Task: estimate the DD-r2SCAN result for a Co-on-Mg substitution in cubic magnesium oxide (Fm-3m) (M_tot = 0 μ_B at q = +1, M_tot = 1 μ_B at q = 0, metastable state at q = 0) (remark: the spin is unsure; a lower electronic state was found).
Answer: transition level above valence band (+1/0) 2.96 eV and transition level below conduction band (+1/0) 5.66 eV

Task: estimate the hybrid DFT (HSE06) result for an O vacancy with added N near the interface of amorphous HfO2 on amorphous In3GaZn2O8 (6.4 Å into the amorphous In3GaZn2O8 from interface 1) (remark: one site in one model; a metastable level; the glass itself may hold the carrier; the defect moves or rebonds away from this site; includes a wider rearrangement of the stack; its depth differs with its charge; this method missed its lab check).
Answer: transition level above valence band of amorphous In3GaZn2O8 (+4/+3) 1.54 eV

Q: What does rev-vdW-DF2 give for atomic boron occupying a subsurface interstice of the stepped Ru(10-15) facet (1.0 B nm⁻², minimum-energy subsurface site no deeper than 2.15 Å)?
A: The largest displacement of a host atom is 1.05 Å and the strain energy of the host lattice is 1.67 eV.

Q: What does r2SCAN-D4/SMD//B3LYP-D4 give for the aqueous cleavage of the Si-N bond of Si(OPO(OH)2)(OH)2-NHSiH3 (a cluster model of nitride in phosphoric acid) by HF with H3PO4 (3 further explicit waters, etchant at 1 mol/L, its parts already together, associative path) (remark: this method missed its lab check; ωB97M-V's Si-N barriers are far below those from measured etch rates)?
A: The Gibbs energy barrier at 25 °C (largest rise from the reactants or any minimum reached first, even off the path) is 58.0 kJ/mol and the log10 of the Eyring rate per bond in s⁻¹ (25 °C, 1 mol/L of preassociated etchant) is 2.6.